DFT results

- orthorhombic hafnium(IV) oxide (space group No. 29), Si<sub>Hf</sub>–Ta<sub>Hf</sub> center: HSE06 (remark: some electrons of Si_Hf–Ta_Hf(-6) may be the host's own; Si_Hf–Ta_Hf(-6) may not be converged; the host may rearrange around Si_Hf–Ta_Hf(-6); some electrons of Ta_Hf(-4) may be the host's own) binding energy of the complex ((Si<sub>Hf</sub>-Ta<sub>Hf</sub>) (q = -6) from Si<sub>Hf</sub> (q = -2) + Ta<sub>Hf</sub> (q = -4), > 0 is attractive) -0.70 eV
- monoclinic hafnium zirconate (space group No. 7), La<sub>Hf</sub>–Ti<sub>Hf</sub> center, alloy with ordered site occupancy: PBE0 (remark: the host may rearrange around La_Hf–Ti_Hf(+1); the host may rearrange around La_Hf(+1)) binding energy of the complex ((La<sub>Hf</sub>-Ti<sub>Hf</sub>) (q = +1) from La<sub>Hf</sub> (q = +1) + Ti<sub>Hf</sub> (q = 0), > 0 is attractive) 0.35 eV
- alpha-aluminum(III) oxide, Ca<sub>Al</sub>–Cl<sub>O</sub> center: HSE06 (remark: the host may rearrange around Cl_O(-1)) binding energy of the complex (n-type limit, E<sub>F</sub> = E<sub>c</sub>, > 0 is attractive) 0.38 eV
- monoclinic zirconium(IV) oxide, Ca<sub>Zr</sub>–F<sub>i</sub> center: HSE06 (remark: Ca_Zr–F_i(-1) can rearrange into a lower defect; the host may rearrange around Ca_Zr–F_i(-1); Ca_Zr–F_i can rearrange into a lower defect; the host may rearrange around Ca_Zr(0); F_i(+1) can rearrange into a lower defect; F_i can rearrange into a lower defect) binding energy of the complex (Fermi level at the host's own trapped hole's level, > 0 is attractive) 0.33 eV
- low quartz (silicon(IV) oxide), C<sub>O</sub>–N<sub>O</sub> center: HSE06 binding energy of the complex (E<sub>F</sub> = E<sub>v</sub> + E<sub>g</sub>/2, > 0 is attractive) 2.51 eV, binding energy of the complex (neutral pair from neutral constituents, > 0 is attractive) 2.66 eV
- beta-gallium sesquioxide (space group No. 12), C<sub>O</sub>–In<sub>Ga</sub> center: r²SCAN binding energy of the complex ((C<sub>O</sub>-In<sub>Ga</sub>) (q = +3) from C<sub>O</sub> (q = +3) + In<sub>Ga</sub> (q = 0), > 0 is attractive) -0.09 eV, binding energy of the complex ((C<sub>O</sub>-In<sub>Ga</sub>) (q = 0) from C<sub>O</sub> (q = 0) + In<sub>Ga</sub> (q = 0), > 0 is attractive) -0.20 eV, binding energy of the complex ((C<sub>O</sub>-In<sub>Ga</sub>) (q = -1) from C<sub>O</sub> (q = -1) + In<sub>Ga</sub> (q = 0), > 0 is attractive) -0.25 eV, binding energy of the complex ((C<sub>O</sub>-In<sub>Ga</sub>) (q = -2) from C<sub>O</sub> (q = -2) + In<sub>Ga</sub> (q = 0), > 0 is attractive) -0.06 eV